With HSE06 hybrid DFT, we obtain for calcium at an interstitial site (Ca_i) in diamond cubic Si (charge 0, spin 1, about C3v symmetry, nucleus: Si with 4 Si at 2.35 to 2.36 Å, 5.99 Å from the atom with the most spin, mean of 3 alike) (remark: probably depends on the cell's size; rough, as it's sensitive to the k-mesh; the isotropic part lacks core polarization) a ²⁹Si a_iso of -12.6 MHz and an anisotropic ²⁹Si hyperfine constant b (A∥ = a + 2b) of -0.11 MHz.